| Formula | System | Theory | Remark | Result |
|---|---|---|---|---|
| 4H-silicon carbide | Al–vacancy defect pair (Al_Si–Va_Si), hk configuration on Si sites, total magnetic moment 3 μ_B for q = -2 and 2 μ_B for q = -3 | DD-r2SCAN | the spin is unsure; the pair isn't bound at some charges | transition level above valence band (-2/-3) 2.88 eV; transition level below conduction band (-2/-3) 0.62 eV |
| cyclo[C(CH2)CCHCHCH] adsorbed on Al-terminated D0₂₃-ZrAl3(110) | - | r2SCAN+rVV10//rev-vdW-DF2 | the same calculation in rev-vdW-DF2 missed its lab check | formation energy (against CH4(g) and H2(g)) 7.44 eV |
| additional S atom in a-MoN | one cell, ground-state site, nearby Mo at 2.32, 2.48, 2.71 and 2.82 Å | r²SCAN | a most stable site has a host atom moved to another place, and a lower one may have been missed; a learned potential made the glass | Bader charge of S -0.91 e; rough partial volume of S 5.7 Å³; largest displacement of a host atom (one of N) 3.06 Å |
| Ga2O3 (amorphous) | O atom (neighbours Ga at 1.82 Å (which has 4 O), Ga at 1.84 Å (5 O), Ga at 2.34 Å (4 O); 2.8 Å from the defect) at an O vacancy (charge 0; the missing O was bonded to 3 Ga; nearest metals Ga at 1.7 Å, Ga at 1.7 Å, Ga at 2.1 Å, Ga at 3.1 Å and Ga at 3.2 Å), 1 eV line broadening, absolute energy scale set by the measured peak of ZnO | LAK with a full core hole on r2SCAN geometries | such values missed their lab check; a learned potential made the glass | onset of the O K-edge absorption (where the cross-section reaches 0.25 Mb) 532.00 eV; centroid of the O K-edge absorption (over 528 to 548 eV) 538.23 eV; peak energy of the O K-edge absorption (1st of 3 peaks) 533.9 eV; peak energy of the O K-edge absorption (2nd of 3 peaks) 537.3 eV; peak energy of the O K-edge absorption (3rd of 3 peaks) 540.0 eV |